With RPA+ on r2SCAN's orbitals, we obtain for sodium hopping between interstitial positions in GaN (1+ charge state) (remark: this method missed its lab check) an E_m along [0 0 1] of 2.54 eV.

With DFT-HSE06, we obtain for arsenic hopping between interstitial positions in Si (1- charge state) a migration energy (E_m) for three-dimensional transport of 0.66 eV.

With DFT-HSE06, we obtain for boron hopping between interstitial positions in GaSb (1+ charge state) a migration energy barrier for 3D percolation of 0.90 eV.

With r2SCAN on a learned potential's paths, we obtain for vacancy-mediated copper self-diffusion in wurtz-stannite ZnCu₂SiS₄ (ion charge: 1, path: the easiest) a barrier height for migration of 0.91 eV.

Calculations on O migration by the vacancy mechanism in FeNb2O6 (space group Pbcn) (charge: -2, path: the easiest) with r2SCAN+U on a learned potential's paths yield a barrier height for migration of 1.02 eV.

Calculations on calcium hopping between interstitial positions in CaAl₂O₇B₂ (space group R3̄c) (ion charge: 2, path: the easiest) with HSE06 on a learned potential's paths yield a barrier height for migration of 1.10 eV.

Calculations on molybdenum hopping between interstitial positions in zinc-blende BAs (neutral charge state) with DFT-r2SCAN (remark: In r2SCAN the search met a form with two or more host atoms on other elements' sites, 2.7 eV under the path's top) yield a migration energy (E_m) for three-dimensional transport of 3.54 eV.

With DFT-HSE06, we obtain for antimony hopping between interstitial positions in AlN (1- charge state) (remark: r2SCAN's barrier changed by +0.52 eV from the smaller supercell to the larger, so it may not be converged in the cell's size) an E_mig within the (0 0 1) plane of 2.21 eV.

Calculations on arsenic hopping between interstitial positions in rutile SnO₂ (3+ charge state) with DFT-HSE06 (remark: r2SCAN's barrier changed by -0.36 eV from the smaller supercell to the larger, so it may not be converged in the cell's size) yield a migration energy (E_m) for three-dimensional transport of 1.61 eV.

With DFT-HSE06, we obtain for manganese hopping between interstitial positions in AlAs (2+ charge state, unpaired electrons: 5) a migration energy barrier for 3D percolation of 0.93 eV.

With RPA+ on r2SCAN's orbitals, we obtain for hafnium hopping between interstitial positions in ordered zinc-blende SiGe (neutral charge state, unpaired electrons: 2) (remark: If the spin changes on the way, to 0 unpaired electrons, the barrier in HSE06 could be as low as 1.75 eV; r2SCAN's gap at that k-point is only 0.33 eV in one structure, and the RPA is unsure at small gaps) a migration energy barrier for 3D percolation of 1.98 eV.

With r2SCAN+U on a learned potential's paths, we obtain for vacancy-mediated oxygen self-diffusion in monoclinic WFeSr₂O₆ (ion charge: -2, path: the easiest) a barrier height for migration of 1.07 eV.

Calculations on aluminum hopping between interstitial positions in ZnSe (1+ charge state) with DFT-HSE06 yield a migration energy (E_m) for three-dimensional transport of 0.86 eV.

Calculations on Zr migration by the interstitial mechanism in BN (space group F-43m) (zinc-blende, charge +2) with DFT-HSE06 yield a migration energy (E_m) for three-dimensional transport of 3.70 eV.

Calculations on aluminum-vacancy-assisted migration of aluminum-site yttrium in corundum Al₂O₃ (3- charge state) with DFT-r2SCAN (remark: this method missed its lab check) yield a migration energy barrier for 3D percolation of 2.45 eV.

Calculations on carbon-vacancy-assisted migration of carbon-site gallium in diamond-cubic C (2- charge state, unpaired electrons: 1) with DFT-r2SCAN (remark: r2SCAN's barrier changed by -0.39 eV from the smaller supercell to the larger, so it may not be converged in the cell's size; this method missed its lab check) yield a migration energy barrier for 3D percolation of 8.17 eV.

Calculations on B migration by the interstitial mechanism in SiC (4H, charge +1) with CCSD(T) embedded in RPA+ (remark: this method missed its lab check) yield an E_mig (within the (0 0 1) plane) of 1.02 eV.

Calculations on titanium-vacancy-assisted migration of titanium-site zirconium in rutile TiO₂ (4- charge state) with DFT-HSE06 (remark: this method missed its lab check) yield an E_m along [0 0 1] of 2.17 eV.

With RPA+ on r2SCAN's orbitals, we obtain for oxygen-vacancy-assisted migration of oxygen-site fluorine in bixbyite Y₂O₃ (1+ charge state) (remark: this method missed its lab check) a migration energy barrier for 3D percolation of 2.12 eV.

With DFT-r2SCAN, we obtain for sodium hopping between interstitial positions in fluorite-type CaF₂ (1+ charge state) a migration energy (E_m) for three-dimensional transport of 2.54 eV.

Calculations on vacancy-mediated magnesium self-diffusion in MgF₂ (space group I4₁/amd) (ion charge: 2, path: the easiest) with r2SCAN on a learned potential's paths yield a barrier height for migration of 0.76 eV.

Calculations on vacancy-mediated lithium self-diffusion in rhombohedral TaLiO₃ (1- charge state) with DFT-HSE06 (remark: not checked against measurements) yield an E_m (shortest jump, 3.75 Å) of 1.19 eV.

Calculations on lithium hopping between interstitial positions in β-Ga₂O₃ (1+ charge state) with DFT-r2SCAN (remark: this method missed its lab check) yield an E_m along [0 1 0] of 0.35 eV.

With DFT-HSE06, we obtain for gallium hopping between interstitial positions in β-Si₃N₄ (1+ charge state) (remark: this method missed its lab check) an E_m along [0 0 1] of 0.04 eV.

Calculations on vacancy-mediated vanadium self-diffusion in A15 NiV₃ (path: the easiest) with r2SCAN on a learned potential's paths yield a barrier height for migration of 0.37 eV.

With r2SCAN on a learned potential's paths, we obtain for vacancy-mediated lanthanum self-diffusion in cubic perovskite AlLaO₃ (ion charge: 3, path: the easiest) a barrier height for migration of 4.93 eV.

With r2SCAN on a learned potential's paths, we obtain for vacancy-mediated boron self-diffusion in Al₃Ru₄B₂ (space group P4/mmm) (path: the easiest) a barrier height for migration of 2.26 eV.

With r2SCAN on a learned potential's paths, we obtain for vacancy-mediated indium self-diffusion in InN (ion charge: 3, path: the easiest) a barrier height for migration of 1.61 eV.

With HSE06 on a learned potential's paths, we obtain for magnesium hopping between interstitial positions in Zn₇MgO₈ (space group P3m1) (ion charge: 2, path: the easiest) a barrier height for migration of 1.10 eV.

With DFT-HSE06, we obtain for B migration by the vacancy mechanism in YOF (space group R-3m) (rhombohedral, on Y's site, paired with a vacancy of Y, charge -3) (remark: The lowest form's or the saddle's largest moves, in the smaller cell and then in HSE06, add up to over 0.8 Å, so HSE06's value is less sure) an E_mig within the (0 0 1) plane of 2.74 eV.

Calculations on tantalum-vacancy-assisted migration of tantalum-site aluminum in WC-type TaN with DFT-r2SCAN (remark: 1 of the search's elastic bands or relaxations gave no result, which could hide a lower path) yield an E_mig within the (0 0 1) plane of 3.51 eV, a highest saddle-point energy for solute jumps of 1.23 eV and a three-dimensional diffusion barrier (upper limit) of 4.35 eV.

With DFT-HSE06, we obtain for lithium hopping between interstitial positions in garnet Al₅Y₃O₁₂ (1+ charge state) (remark: this method missed its lab check) a migration energy barrier for 3D percolation of 0.26 eV.